Simulation summary

Calculations on GaAl6NSb6 (space group Cm) with MACE-MPA-0 (machine-learned potential) yield a cell volume per atom of 26 Å³/atom.